DFT results

With r²SCAN, we obtain for DyAgCu4 [F-43m, no. 216] a cell volume per atom of 14.9 A^3/atom. Calculations on Ti6CO2 [P-31m] with PET-MAD-S 1.6 (machine-learned potential) yield a cell volume per atom of 12.3 A^3/atom. With r²SCAN+D3(BJ)-ATM, we obtain for Y3ScO6 [R3, no. 146] (+1.6% uniaxial strain along [0001]) a cell volume per atom of 13.8 A^3/atom. Calculations on Ta2TiMoSi4 [Pmm2, no. 25] (-0.5% uniaxial strain along [010]) with DFT-LDA yield a cell volume per atom of 14.8 A^3/atom.